amorphous Ga$_{2}$O$_{3}$, O atom (bonded to 3 Ga at 1.87 to 1.92 Å), sample 4, generated by quenching, no defect introduced by LAK on r2SCAN geometries (remark: such values missed their lab check; a learned potential made the glass) -> ¹⁷O quadrupole coupling constant (C_Q) 4.78 MHz
a-In-Ga-O (cation ratio In:Ga = 1:5), O atom (bonded to 1 In and 2 Ga; 2.66 Å from the defect) at interstitial H (charge -1; as H on metal; nearest metals Ga at 1.5 Å, Ga at 2.5 Å, In at 2.5 Å, Ga at 3.0 Å and Ga at 3.2 Å) by r²SCAN (remark: such values missed their lab check; a learned potential made the glass; usually not the lowest form at this charge; includes a lasting rearrangement of the glass) -> ¹⁷O quadrupole coupling constant (C_Q) 5.28 MHz, electric field gradient asymmetry parameter 0.82
amorphous indium gallium zinc oxide with an atomic ratio of In:Ga:Zn = 2:2:1, O atom (bonded to 2 Ga and 1 Zn at 1.86 to 2.01 Å) (the lower in coupling of 2 such), sample 1, generated by quenching, no defect introduced by r²SCAN (remark: such values missed their lab check; a learned potential made the glass) -> ¹⁷O quadrupole coupling constant (C_Q) 5.32 MHz, electric field gradient asymmetry parameter 0.46
amorphous In-Ga-Zn oxide (In:Ga:Zn = 1:1:4), O atom (bonded to 1 Ga and 2 Zn; to 1 Ga and 3 Zn without the defect; 3.32 Å from the defect) at an O vacancy holding one H (charge +1; as H on metal; the missing O was bonded to 1 In and 3 Zn; nearest metals Zn at 1.9 Å, Zn at 1.9 Å, Zn at 1.9 Å, In at 2.4 Å and Zn at 3.4 Å) by LAK on r2SCAN geometries (remark: such values missed their lab check; a learned potential made the glass) -> ¹⁷O quadrupole coupling constant (C_Q) -2.83 MHz
InGaZnO$_{4}$ quenched into the amorphous state at 3 K ps⁻¹, O atom (bonded to 1 In, 2 Ga and 1 Zn; 2.73 Å from the defect) at an O vacancy holding two H (charge 0; as two H on metals; the missing O was bonded to 2 In, 1 Ga and 1 Zn; nearest metals Ga at 1.7 Å, Zn at 2.0 Å, In at 2.2 Å, In at 2.6 Å and Zn at 3.3 Å) by HSE06 on r2SCAN geometries (remark: such values missed their lab check; a learned potential made the glass; the sign means little, as η is near 1) -> ¹⁷O quadrupole coupling constant (C_Q) -2.53 MHz
amorphous indium gallium zinc oxide with an atomic ratio of In:Ga:Zn = 2:3:1, O atom (bonded to 1 In and 2 Ga; 3.56 Å from the defect) at an O vacancy holding one H (charge -1; as H on metal; the missing O was bonded to 1 In and 2 Ga; nearest metals Ga at 2.0 Å, In at 2.1 Å, Ga at 2.2 Å, Ga at 2.6 Å and Ga at 3.4 Å) by r²SCAN (remark: such values missed their lab check; a learned potential made the glass; it may ionize in a larger cell; metals trap two of the electrons, and in HSE06 such forms are almost never as stable as charge +1) -> ¹⁷O quadrupole coupling constant (C_Q) 3.29 MHz, electric field gradient asymmetry parameter 0.48
amorphous indium gallium zinc oxide with an atomic ratio of In:Ga:Zn = 1:1:2, O atom (bonded to 3 In and 1 Ga; 2.74 Å from the defect) at an O vacancy holding two H (charge 0; as two H on metals; the missing O was bonded to 3 In and 1 Zn; nearest metals In at 2.1 Å, Zn at 2.3 Å, In at 2.5 Å, In at 2.6 Å and Zn at 3.4 Å) by r²SCAN (remark: such values missed their lab check; a learned potential made the glass; includes a lasting rearrangement of the glass) -> ¹⁷O quadrupole coupling constant (C_Q) 2.42 MHz, electric field gradient asymmetry parameter 0.47
amorphous indium gallium zinc oxide with an atomic ratio of In:Ga:Zn = 1:3:2, O atom (bonded to 3 In and 1 Ga; 3.92 Å from the defect) at an O vacancy (charge 0; the missing O was bonded to 1 In and 3 Ga; nearest metals Ga at 1.4 Å, Ga at 1.5 Å, Ga at 2.4 Å, In at 2.4 Å and Ga at 3.2 Å) by r²SCAN (remark: such values missed their lab check; a learned potential made the glass) -> ¹⁷O quadrupole coupling constant (C_Q) 2.83 MHz, electric field gradient asymmetry parameter 0.79
amorphous indium gallium zinc oxide with an atomic ratio of In:Ga:Zn = 5:1:3, O atom (bonded to 2 In, 1 Ga and 1 Zn; 3.39 Å from the defect) at interstitial H (charge -1; as a hydroxyl; nearest metals Zn at 2.4 Å, In at 2.6 Å, In at 2.7 Å, In at 2.7 Å and In at 2.8 Å) by LAK on r2SCAN geometries (remark: such values missed their lab check; a learned potential made the glass; it may ionize in a larger cell; metals trap two of the electrons, and in HSE06 such forms are almost never as stable as charge +1) -> ¹⁷O quadrupole coupling constant (C_Q) 0.53 MHz
amorphous In-Ga-Zn oxide (In:Ga:Zn = 10:1:1), O atom (bonded to 4 In; 3.32 Å from the defect) at interstitial H (charge -1; as H on metal; nearest metals In at 1.7 Å, In at 2.2 Å, Zn at 2.3 Å, Zn at 3.4 Å and In at 3.5 Å) by LAK on r2SCAN geometries (remark: such values missed their lab check; a learned potential made the glass; usually not the lowest form at this charge; includes a lasting rearrangement of the glass) -> ¹⁷O quadrupole coupling constant (C_Q) -1.44 MHz
amorphous indium gallium zinc oxide with an atomic ratio of In:Ga:Zn = 4:2:3, O atom (neighbours Zn at 1.89 Å (which has 4 O), Zn at 1.94 Å (4 O), In at 2.02 Å (6 O); 3.25 Å from the defect) at an O vacancy holding one H (charge -1; as H on metal; the missing O was bonded to 2 In and 1 Ga; nearest metals Ga at 1.7 Å, In at 2.1 Å, Zn at 2.7 Å, In at 3.4 Å and Zn at 3.5 Å) by r²SCAN (remark: such values missed their lab check; a learned potential made the glass; it may ionize in a larger cell; metals trap two of the electrons, and in HSE06 such forms are almost never as stable as charge +1; includes a lasting rearrangement of the glass) -> ¹⁷O quadrupole coupling constant (C_Q) 4.28 MHz, electric field gradient asymmetry parameter 0.63
a-In-Zn-O (cation ratio In:Zn = 1:5), O atom (bonded to 1 In and 3 Zn at 1.97 to 2.13 Å), sample 1, generated by quenching, no defect introduced by r2SCAN with semicore states (remark: such values missed their lab check; a learned potential made the glass) -> ¹⁷O quadrupole coupling constant (C_Q) -2.34 MHz
amorphous In$_{2}$O$_{3}$, O atom (bonded to 4 In; 3.55 Å from the defect) at interstitial H (charge -1; as a hydroxyl; nearest metals In at 2.6 Å, In at 2.6 Å, In at 2.8 Å, In at 2.9 Å and In at 3.0 Å) by HSE06 on r2SCAN geometries (remark: such values missed their lab check; a learned potential made the glass; it may ionize in a larger cell; metals trap two of the electrons, and in HSE06 such forms are almost never as stable as charge +1; includes a lasting rearrangement of the glass) -> ¹⁷O quadrupole coupling constant (C_Q) -3.23 MHz
amorphous indium gallium zinc oxide with an atomic ratio of In:Ga:Zn = 2:1:2, O atom (bonded to 3 In and 1 Ga; 3.02 Å from the defect) at an O vacancy holding one H (charge +1; as H on metal; the missing O was bonded to 3 In and 1 Ga; nearest metals Ga at 1.9 Å, In at 2.2 Å, In at 2.4 Å, In at 2.5 Å and Ga at 3.4 Å) by LAK on r2SCAN geometries (remark: such values missed their lab check; a learned potential made the glass) -> ¹⁷O quadrupole coupling constant (C_Q) -2.00 MHz
a-Ga-Zn-O (cation ratio Ga:Zn = 1:5), O atom (bonded to 1 Ga and 3 Zn; 3.00 Å from the defect) at interstitial H (charge -1; as H on metal; nearest metals Zn at 1.6 Å, Zn at 1.8 Å, Zn at 1.9 Å, Zn at 3.3 Å and Zn at 3.4 Å) by LAK on r2SCAN geometries (remark: such values missed their lab check; a learned potential made the glass; usually not the lowest form at this charge) -> ¹⁷O quadrupole coupling constant (C_Q) -2.73 MHz
a-In-Ga-O (cation ratio In:Ga = 1:1), O atom (bonded to 3 In at 2.06 to 2.12 Å), sample 1, generated by quenching, no defect introduced by LAK on r2SCAN geometries (remark: such values missed their lab check; a learned potential made the glass) -> ¹⁷O quadrupole coupling constant (C_Q) 4.16 MHz